Calculated properties

B3LYP-D3(BJ) saddle energies with OrbMol vibrations in Eyring rates run on HF with TFA additive at 120 °C, 3000 Pa (remark: the pressure is the additive's, beside 1,000 Pa of HF) finished: fractional contribution of the additive to the nitride etch rate = 1, log10 of the selectivity ratio in favor of nitride = 8.54